Calculated properties

According to SevenNet-0+D3(BJ) (machine-learned potential), Cd2GeSiO6 [R3] has an elastic stiffness constant C44 of 30.66 GPa, a frequency of the highest optical mode at Γ in the computed cell of 715.5 cm^-1, a νH of 0.360, a longitudinal wave velocity of the polycrystalline aggregate of 6.053 km/s, a polycrystalline shear wave velocity of 2.833 km/s and a ΘD (elastic) of 426.4 K.